Simulation summary

According to r²SCAN, NiPd₆Zn₂ (P4₂/mnm) has a volume of 14.1 Å³/atom. At the r²SCAN level, Y4AsSe3 (Cmmm) shows a volume of 24.2 Å³/atom.